compound & space group & method & result \\
\hline
Mg$_{4}$RuAu$_{3}$ & P4/mmm & LDA & density of electronic states g(E) within roughly 0.2 eV on either side of the Fermi level 0.550 states/eV per atom \\
USi2 & Cmmm & PET-OMat-S (machine-learned potential) & softest optical mode frequency at q = 0 (negative if unstable) -53.52 1/cm \\